Compound  Space group  System  Functional  Remark  Result
InAl4N5  R-3m  at 4 GPa  DFT (LDA)  -  atomic volume 8.8 Å3/atom
Ga2Al5As7  R3m  -  PET-OMat-S+D3(BJ) (machine-learned potential)  -  Debye temperature from elastic constants 360.3 K
CoRuPd4Al6  I4/mmm  -  DFT-r2SCAN  -  mass density 7.622 g cm⁻³; mean nearest-neighbour distance 2.580 angstrom; length of lattice vector a 4.144 angstrom; c 18.97 angstrom; Co–neighbour distance averaged over the 8 closest atoms 2.519 angstrom; Ru–neighbour distance averaged over the 8 closest atoms 2.519 angstrom
Au3Cu5  Cmmm  -2.4% biaxial strain in the (001) plane  DFT (LDA)  -  density of states N(E) averaged over approximately E_F ± 0.2 eV 0.318 states/eV per atom
ZrVSn  P4/nmm  -  optPBE-vdW  -  density of states N(E) averaged over approximately E_F ± 0.4 eV 0.634 states/eV per atom
Fe3PtNi2  Cmmm  -  DFT-PBEsol  -  polycrystalline longitudinal elastic wave velocity v_l 5.643 km s⁻¹; v_t (polycrystal) 3.041 km s⁻¹; Debye temperature from elastic constants 445.3 K
Pd3In2S2  R-3m  -  DFT-PBEsol  -  formation enthalpy -0.51 eV/atom
IrInS  Pmn2_1  -  DFT-HSE06  -  computed bandgap energy 1.03 eV
In2GaAl3P6  P31m  -  PET-OMat-S+D3(BJ) (machine-learned potential)  -  formation enthalpy -0.40 eV/atom
Li2Ca2PAs  P-6m2  -  DFT-r2SCAN  -  formation enthalpy -1.19 eV/atom
CdY2ScC  P4/mmm  -  DFT (LDA)  -  density of states N(E) averaged over approximately E_F ± 0.2 eV 0.861 states/eV per atom
MnRh2Ga  Fm-3m  +1.5% uniaxial strain along [001], other dimensions held  DFT-PBEsol  -  density of states N(E) averaged over approximately E_F ± 0.2 eV 0.641 states/eV per atom; ⟨v_F⟩ 2.174 10⁵ m/s; spin polarization P close to the Fermi level 85.81 %; largest local magnetic moment (spin contribution) 3.437 μ_B; strain energy 2.853 meV per atom; tension-positive uniaxial stress 4.334 GPa
ScAlCO  P6_3mc  -0.8% uniaxial strain along [1-100]  DFT-r2SCAN  without LO-TO splitting  highest Γ-point phonon frequency 836 cm^-1
Cd2HgZnSTe3  Amm2  -  PET-OMat-S (machine-learned potential)  -  v_t (polycrystal) 1.574 km s⁻¹; Debye temperature from elastic constants 165.3 K
Bi3Sb3WO12  R3  -  DFT-PBEsol  -  static dielectric constant 39.3
SrThBr6  R-3  on the lattice of SrThCl6  DFT-HSE06  without LO-TO splitting  highest Γ-point phonon frequency 195 cm^-1